Calculated properties

[DFT (r2SCAN)] neodymium gallium antimonide (NdGa2Sb) (space group P4/mmm, #123): mean atomic volume = 23 Å³ per atom
[EAM (force field)] Fe-Co-Ni compound Fe2Co5Ni (space group I4/mmm, #139) (remark: without LO-TO splitting): highest phonon wavenumber at q = 0 (without LO–TO splitting) = 311 1/cm